Computed values

compound, space group, case, functional, remark, result
V4CrFe3, P4/mmm, "neutral vacancy on the chromium sublattice, 32-atom cell", DFT-r2SCAN, doubtful, "near-Fermi-level density of states (DOS, window half-width ≈ 0.4 eV) 0.765 states/eV per atom; spin polarisation in the vicinity of the Fermi level 1.87 %; total magnetic moment per cell 5.103 μ_B; largest local spin magnetic moment μ_spin 2.593 μ_B"
NbW3, Fm-3m, -, DFT-HSE06, doubtful: it includes the strain energy of another functional's geometry, enthalpy of formation -0.07 eV atom⁻¹
TlCO2H, Pnna, "(001)-oriented surface, 11.7 Å film", GAM, -, IP 6.18 eV
Zn2NH, Fddd, -, DFT (LDA), -, theoretical band gap E_g 0.63 eV
CaScSe2, -, "(100) film, about 8 Å thick ({110} on the underlying cubic axes), with Ba for the outermost Ca", DFT-r2SCAN, -, "near-Fermi-level density of states (DOS, window half-width ≈ 0.2 eV) 0.531 states/eV per atom"
ordered RbI0.25Cl1.75, Amm2, -, DFT-PBEsol, doubtful, hole eff. mass (directional harmonic avg.) 1.392 m_0
MoVC2, -, "(10-10)-oriented film, about 10 Å thick, with B for the outermost C", DFT-r2SCAN, -, theoretical band gap E_g 0.00 eV
BaZn2Bi2, I4/mmm, "substitutional phosphorus impurity at the bismuth site, 10% P", r²SCAN+D4, -, "near-Fermi-level density of states (DOS, window half-width ≈ 0.4 eV) 0.242 states/eV per atom"